Crystal, Space group, System, Method, Result
tetragonal RuTa, -, +1.5% uniaxial strain parallel to [001], r²SCAN, mean transverse strain -0.554 %
PbHgBeSe4, #82, -, MN15-L, hole mass (harmonic mean over directions) 0.199 m_e